First-principles data

Q: What does HSE06 ΔSCF on r2SCAN+rVV10 geometries give for a surface Al atom (bonded to 3 O, and to C of the adsorbate; 0.1 Å below the adsorbate-free surface's top heavy atom) beside reacted InMe3 (split into C2H6In (on O) and CH3 (on Al)) on bare a-Al$_2$O$_3$ (coverage = 0.90/nm2) (remark: its lab check passed, but had no case like this; one small patch, and a learned potential made the glass; its calibration, in a metal, may not carry over; other products may be lower)?
A: The core-level Al 2p3/2 binding energy (from the vacuum level of the adsorbate-free surface, calibrated to one measured line) is 79.04 eV.